Calculated properties

## bare monoclinic WO3(001), ordered monolayer of the carboxylic acid C13H10O2 (R-COOH → RCOO* + H*, R = biphenyl-4-yl, H* on a surface anion)
BEEF-vdW on rev-vdW-DF2 geometries results
remark: this kind of calculation missed its lab check; at one density or more, protons moved, so the layer isn't quite the equation's product
more stable of the coverages 1.84 and 3.69 by energy per molecule: 3.69 molecules/nm²

## amorphous In-Zn-O with In:Zn = 1:1, In atom (bonded to 5 O; to 4 O without the defect; 3.92 Å from the defect) at an O vacancy (charge 0; the missing O was bonded to 2 In and 1 Zn; nearest metals In at 1.7 Å, Zn at 2.0 Å, In at 2.2 Å, In at 3.1 Å and Zn at 3.8 Å)
r²SCAN results
remark: not checked against measurements; a learned potential made the glass; with the core hole its sign may differ
initial-state In 1s core-level shift (CLS) from the mean In binding energy in the defect-free film: 0.22 eV
initial-state contribution to the In 1s binding energy shift, referenced to the same atom with no defect present: -0.11 eV

## clean (110) facet of W, (diisopropylamino)silane adsorbed on a full inhibitor layer of aniline (bound by aniline → C6H6N* + ½ H2; 2.0 per nm²), 1.48 nm² of surface per supercell
optB88-vdW//r²SCAN+rVV10 results
remark: not checked against measurements
adsorption energy of the intact molecule, negative when bound: -3.09 eV

## amorphous In-Ga-O with In:Ga = 1:5, O atom (bonded to 3 Ga; 3.80 Å from the defect) at interstitial H (charge -1; as a hydroxyl; nearest metals Ga at 2.5 Å, Ga at 2.5 Å, Ga at 2.7 Å, Ga at 3.0 Å and Ga at 3.1 Å)
r²SCAN results
remark: not checked against measurements; a learned potential made the glass; metals trap two of the electrons, and in HSE06 such forms are almost never as stable as charge +1; includes a lasting rearrangement of the glass; without the cell's charged background, about 0.2 eV higher per unit of positive charge; with the core hole its sign may differ
initial-state O 1s core-level shift (CLS) from the mean O binding energy in the defect-free film: -0.13 eV
initial-state contribution to the O 1s binding energy shift, referenced to the same atom with no defect present: 0.00 eV